DFT results

gaseous Ir(MeCp)(C2H4), name: (ethylene)(methylcyclopentadienyl)iridium / binary-encounter-Bethe (BEB) theory on Hartree-Fock orbitals with an ωB97M-V threshold (remark: not checked against measurements; Hartree-Fock's electronic state may differ from DFT's) / electron-impact ionization rate coefficient (Maxwellian electrons, kT = 2 eV) 1.4e-15 m³/s / electron-impact ionization rate coefficient (Maxwellian electrons, kT = 3 eV) 8e-15 m³/s / electron-impact ionization rate coefficient (Maxwellian electrons, kT = 5 eV) 4.1e-14 m³/s / electron-impact ionization rate coefficient (Maxwellian electrons, kT = 10 eV) 1.9e-13 m³/s
amorphous Al2O3 bearing 7.2 OH groups per square nanometer, surface Al atom (bonded to 5 O, and to O of the adsorbate; 1.9 Å below the adsorbate-free surface's top heavy atom) beside intact adsorbed tBuOH, at a coverage of 0.90/nm² / r2SCAN ΔSCF on r2SCAN+rVV10 geometries (remark: one small patch, and a learned potential made the glass; the surface is metastable, as it has a lower form) / core-level Al 2p3/2 binding-energy shift (relative to the substrate's own line) 0.79 eV / initial-state part of the Al 2p3/2 shift (relative to the substrate's own line) 0.66 eV / final-state (screening) part of the Al 2p3/2 shift (relative to the substrate's own line) 0.13 eV
gaseous SiF2(OSiH3), name: difluoro(siloxo)silicon / ωB97M-V without VV10//ωB97X-D3(BJ) / dipole moment 2.00 D
epsilon-hafnium(II) hydride in I4/mmm, #139 / rev-vdW-DF2 (remark: not checked against measurements) / harmonic free energy of formation at 200 °C (from solid Hf and H2 gas at 1 bar) -0.247 eV/atom / harmonic free energy of formation at 300 °C (from solid Hf and H2 gas at 1 bar) -0.198 eV/atom / harmonic free energy of formation at 400 °C (from solid Hf and H2 gas at 1 bar) -0.148 eV/atom
H penetration into Rh(111), the most weakly bound atom of an adsorbed layer of 14.2 H atoms/nm² (8 per cell), with the others left on the surface, from its most stable site on the surface to that up to 2.15 Å deep, no tunneling / BEEF-vdW + harmonic transition-state theory on rescaled rev-vdW-DF2 geometries and vibrations (remark: not checked against measurements) / log10 of the rate constant in s⁻¹ (200 °C) 4.6 / log10 of the rate constant in s⁻¹ (300 °C) 6.1 / log10 of the rate constant in s⁻¹ (400 °C) 7.1
diamond cubic Si in Fd-3m, interstitial Mg, in its lowest form at each charge / hybrid DFT (HSE06) (remark: one charge would lose its carrier to a band) / transition level above valence band (+1/0) 1.14 eV / pressure coefficient of the transition level's height above the valence band (+1/0) -13 meV/GPa / pressure coefficient of the transition level's depth below the conduction band (+1/0) -5 meV/GPa [measured: Si (Fd-3m): defect level below the conduction band 0.1075 eV (for Mg, donor, interstitial Mg(0))]
α-PbO2-structured TiO2 with 1 Pb_Ti and 2 Ta_Ti substitutions in 8 formula units, lowest-energy config. found, stress σ = 0 / DFT (LDA) (remark: the same calculation in r2SCAN+rVV10 missed its lab check; the α-PbO2-type cell is partly reconstructed; these methods wrongly put other TiO2 phases below rutile; the α-PbO2-type cell's phonons weren't tested) / energy relative to the rutile phase -140.4 meV per formula unit
polar orthorhombic Hf0.5Zr0.5O2 whose cation sites are 6.25% La and 3.12% Ti, with 1.56% of the O sites vacant to compensate, at zero stress, single quasirandom Zr15Hf14La2TiO63 supercell without domain walls, tensor axes: 1 long axis, 3 along P (P = 0 in fluorite) / DFT (r2SCAN) (remark: not checked against measurements) / piezoelectric constant d33 -2.1 pm/V / piezoelectric constant d31 -6.4 pm/V / piezoelectric constant d32 -2.5 pm/V / piezoelectric constant d15 -6.8 pm/V / piezoelectric constant d24 7.5 pm/V / piezoelectric constant d33,f of a clamped film (along c) -4.49 pm/V
reaction of the F⁻ anion with Sc(OH)F(H2O)–OSc(OH)2(H2O) (model compound for Sc2O3) that cleaves the Sc–O linkage in water, alternative path (not the lowest found) with the incoming ligand adding to the metal first, 3 extra explicit waters, 1 M etchant / PBE0-D3(BJ)/SMD//B3LYP-D4 (remark: this method missed its lab check; the metal has fewer neighbors than in many solids, so may react far more easily than its film; the metal may hold too few waters; ωB97M-V's barriers on metals are below measured ones; forms with a further bridge, which can be much lower, were left out) / Gibbs energy barrier at 25 °C (largest rise from the reactants or any minimum reached first) 44.8 kJ/mol
gaseous Cd(OH), name: hydroxocadmium / ωB97M-V//ωB97X-D3(BJ) / Cd 5s share of the extra electron's orbital in the relaxed anion 66 % / O 2p share of the extra electron's orbital in the relaxed anion 21 % / share of the extra electron's orbital in the relaxed anion that lies outside the free atoms' occupied shells 10 % / root-mean-square radius of the extra electron's orbital in the relaxed anion 2.2 Å
In-Ga-Zn oxide (amorphous, 5:1:3 metal atomic ratio), In atom (bonded to 6 O; 3.84 Å from the defect) at an O vacancy holding one H (charge -1; as H on metal; the missing O was bonded to 1 Ga and 2 Zn; nearest metals In at 1.6 Å, In at 1.8 Å, Zn at 1.9 Å, Zn at 3.5 Å and In at 3.6 Å) / DFT (r2SCAN) (remark: not checked against measurements; a learned potential made the glass; it may ionize in a larger cell; metals trap two of the electrons, and in HSE06 such forms are almost never as stable as charge +1; without the cell's charged background, about 0.2 eV higher per unit of positive charge; with the core hole its sign may differ) / initial-state In 1s binding-energy shift (relative to its element's mean in the defect-free film) -0.04 eV / initial-state In 1s binding-energy shift (relative to the same atom without the defect) 0.04 eV
MoSi2 (moly disilicide) in I4/mmm, #139, vacancy-mediated migration of Ta, substituting for Mo, as a complex with a vacant Mo site / PBEsol on r2SCAN geometries (remark: not checked against measurements; a structure wasn't relaxed in its final electronic state; an upper bound; activation energies built on it missed their lab check) / migration barrier (within the (001) plane) 6.25 eV / upper bound on the migration barrier (in all three dimensions) 9.34 eV / top of the highest hop in which the guest moves (above the lowest guest-vacancy pair) 5.72 eV